| formula | space group | system | functional | remark | result |
|---|---|---|---|---|---|
| orthorhombic ClO4Tl (001) | - | 11.2 Å thick film | HSE06 | - | mean nearest-neighbour distance 1.699 angstrom; slab thickness d between the centres of the outermost atoms 10.39 angstrom; separation of the closest pair of atoms 1.424 angstrom |
| Fr2NaAlCl6 | Fm-3m | Pb substituting for Na, 1 in 4 | r2SCAN+rVV10 | - | net spin magnetic moment per cell 1 μ_B; maximum atom-resolved spin moment 0.286 μ_B |
| Ta2Cr2O11 | R-3m | sheet, 2 layers | LDA+U | doubtful | hole eff. mass (directional harmonic avg.) 1.429 m₀ |
| cubic CrNi3S4 | P-43m | - | PBEsol+DMFT | - | long-time d-shell moment in the paramagnet (maximum over sites) 0.203 μ_B; maximum instantaneous local moment of a d shell 1.913 μ_B |
| tetragonal RhTi2 | I4/mmm | Hf substituting for Rh, 1-in-9 replacement | optPBE-vdW | - | ΔE_sub 2.89 eV |
| In5AlN4As2 | P3m1 | Sn substituting for In (site 1 of 5), 1 in 15 | LDA | - | density of electronic states g(E) within roughly 0.4 eV on either side of the Fermi level 0.182 states/eV per atom |
| monoclinic Ca5CoO6 | C2/m | neutral interstitial H atom, simulation box of 36 atoms | HISS | - | theoretical energy separation between the highest filled and lowest empty states 3.330 eV; net spin magnetic moment per cell 8 μ_B; maximum atom-resolved spin moment 2.763 μ_B |
| tetragonal Hf2Nb2Zn | I4/mmm | - | MS-B86bl | - | density of electronic states g(E) within roughly 0.2 eV on either side of the Fermi level 1.001 states/eV per atom |